Simulation summary

Si(100)-(2×1), with one H on each dimer atom, gain peak (mostly the antisymmetric deformation of CH3 bonded to Al) in the infrared difference spectrum (after less before, reacting groups only, field normal to the surface, 20 cm-1 line width) of the step Si-H* + AlMe3 → Si-AlMe2* + CH4, 1.2 nm² cell by r²SCAN+rVV10 (remark: not checked against measurements; the product may have lower forms) -> increase in I_IR per cell, reported as one line of the same peak amplitude 3.6 km/mol
Q³ α-cristobalite SiO₂(101) surface (4.9 SiOH nm⁻²), gain peak (mostly the O-H stretch of OH bonded to Hf and Si) in the infrared difference spectrum (after less before, reacting groups only, field normal to the surface, 20 cm-1 line width) of the step Hf-O-H* + GaMe3 → Hf-O-GaMe2* + CH4 (earlier: HfCl4 binds at O-H and loses Cl as HCl, then H2O replaces the grafted group's Cl with OH, releasing HCl (three times)), 1.6 nm² cell by r²SCAN+rVV10 (remark: not checked against measurements; the product may have lower forms) -> increase in I_IR per cell, reported as one line of the same peak amplitude 16 km/mol